With DFT-PBEsol, we obtain for the band of the Si-O stretch of O bonded to Hf and Si (mixed with the symmetric Hf-O stretch of O bonded to Hf and Si; the highest in wavenumber of 3 such; one mode per cell) at the reacting site after the step O-H* + (O)2HfCl2* → (O)3HfCl* + HCl (earlier: HfCl4 binds at O-H and loses Cl as HCl, then the grafted group loses Cl as HCl to another O-H) on OH-terminated amorphous SiO2 (4.1 OH nm⁻²) (A_cell = 1.5 nm²) (remark: not checked against measurements; one small patch, and a learned potential made the glass; the product may have lower forms; rough, from few k-points) a sum of the two in-plane components of the infrared intensity per cell of 100 km/mol. With rev-vdW-DF2, we obtain for the band of the umbrella of SiH3 bonded to Si (one mode per cell) at the reacting site after the step Si2H6(g) → SiH3* + SiH3* (at the two atoms of one dimer (bare Si and bare C)) on H/Si(001)-(2×1) (fully covered apart from the reacting sites) (A_cell = 2.4 nm²) (remark: not checked against measurements; the product may have lower forms) an infrared intensity per cell for polarization perpendicular to the surface of 71 km/mol.